regular O atom near the a-SiO$_2$/a-InGaZnO$_4$ interface, 4.2 Å into the amorphous InGaZnO4 from interface 1, total charge +1, reaction: O-H → H on another O, sought towards the channel's middle / r²SCAN + transition-state theory with a kT/h prefactor (remark: one path at one site in one model; not checked against measurements) / log10 of the reverse-reaction rate per second with zero-point vibrational energy correction, 125 °C 10.5 / log10 of the reverse-reaction rate per second with zero-point vibrational energy correction, 400 °C 11.7